* Y4PtZn3 in P4/mmm: r2SCAN meta-GGA V/N 22.2 Å³ per atom
* CaMnF4 in I4/mcm: r2SCAN+U shortest Mn–F distance 2.12 Å, shortest Ca–F distance 2.33 Å